Formula & Space group & Case & Functional & Remark & Surface energy σ [J/m²] \\
\hline
tetragonal ScHfIr$_{2}$ (110) & P4/mmm, no. 123 & 8.8 Å thick layer & TM & doubtful: it includes the strain energy of another functional's geometry & 2.2 \\